Calculated properties

orthorhombic Mn₂GaB₂ (space group #65) by r2SCAN meta-GGA → G 106 GPa, Young's modulus (Y) 253 GPa
hexagonal Zr₅GaSn₃ (space group #193) by DFT (PBEsol) → G 78 GPa, Young's modulus (Y) 192 GPa
trigonal CaCd₂P₂ (space group #164) by r²SCAN+rVV10 → G 39 GPa, Young's modulus (Y) 98 GPa
monoclinic Cs₈Hg₇MnH₈F₄₈ (space group #8) by r2SCAN meta-GGA → G 7 GPa, Young's modulus (Y) 19 GPa
BaCaGe (space group Pnma) by r2SCAN meta-GGA → G 20 GPa, Young's modulus (Y) 49 GPa
tetragonal URh₂Sn (space group #139) by r2SCAN meta-GGA → G 11 GPa, Young's modulus (Y) 33 GPa
tetragonal Zr₄Co (space group #139) by r2SCAN meta-GGA → G 47 GPa, Young's modulus (Y) 123 GPa
RbLiZn2O3 (space group P42/mnm) by r²SCAN+rVV10 → G 39 GPa, Young's modulus (Y) 102 GPa
monoclinic LaSc₇In₈Se₁₆ (space group #12) by r2SCAN meta-GGA → G 24 GPa, Young's modulus (Y) 60 GPa
tetragonal SrAg₉Zn₂ (space group #141) by DFT (PBEsol) → G 27 GPa, Young's modulus (Y) 73 GPa
monoclinic Cu₂SnBr₆ (space group #14) by r²SCAN+rVV10 → G 7 GPa, Young's modulus (Y) 19 GPa
triclinic NiIr₇N₁₆ (space group #1) by r2SCAN meta-GGA → G 206 GPa, Young's modulus (Y) 516 GPa
orthorhombic Hf₃HgN (space group #63) by r2SCAN meta-GGA → G 90 GPa, Young's modulus (Y) 229 GPa
HoThCo4 (space group Pmmm) by r2SCAN meta-GGA → G 38 GPa, Young's modulus (Y) 103 GPa
hexagonal Ta₄Ni₃ (space group #191) by DFT (PBEsol) → G 125 GPa, Young's modulus (Y) 318 GPa
hexagonal Nd₁₀Bi₃Te₃ (space group #189) by r²SCAN+rVV10 → G 34 GPa, Young's modulus (Y) 86 GPa
orthorhombic BaZn₂O₃ (space group #33) by r2SCAN meta-GGA → G 32 GPa, Young's modulus (Y) 85 GPa
Lu2Mo3O12 (space group Pbcn) by r2SCAN meta-GGA → G 19 GPa, Young's modulus (Y) 48 GPa
C1b MnNiSb by r2SCAN meta-GGA → G 56 GPa, Young's modulus (Y) 144 GPa
tetragonal La₂RhAl₄Ge₂ (space group #139) by r2SCAN meta-GGA → G 54 GPa, Young's modulus (Y) 133 GPa
hexagonal CeNi₄Zn (space group #187) by r²SCAN+rVV10 → G 66 GPa, Young's modulus (Y) 172 GPa
KAlTe2 (space group I4/mcm) by r²SCAN+rVV10 → G 16 GPa, Young's modulus (Y) 39.2 GPa
triclinic La₂₇Pt₁₇Cu (space group #1) by r2SCAN meta-GGA → G 13 GPa, Young's modulus (Y) 36 GPa
Ti2Ta3W (space group P-1) by r2SCAN meta-GGA → G 68 GPa, Young's modulus (Y) 182 GPa
orthorhombic Zr₂Ni₃ (space group #63) by r2SCAN meta-GGA → G 38 GPa, Young's modulus (Y) 105 GPa
pyrochlore Y2Ti2O7 (space group Fd-3m) by DFT (PBEsol) → G 106 GPa, Young's modulus (Y) 271 GPa
monoclinic NaTa₃O₈ (space group #14) by r2SCAN meta-GGA → G 66 GPa, Young's modulus (Y) 168 GPa
orthorhombic Y₄S₃ (space group #65) by r2SCAN meta-GGA → G 47 GPa, Young's modulus (Y) 120 GPa
hexagonal Ti₂P (space group #189) by r2SCAN meta-GGA → G 94 GPa, Young's modulus (Y) 238 GPa
orthorhombic TaNb₂Au (space group #40) by r2SCAN meta-GGA → G 73 GPa, Young's modulus (Y) 196 GPa
triclinic NiTe₇Se₈O₃₂ (space group #1) by r2SCAN meta-GGA → G 21 GPa, Young's modulus (Y) 52 GPa
Tl3S4 (space group R-3m) by r²SCAN+rVV10 → G 16 GPa, Young's modulus (Y) 42 GPa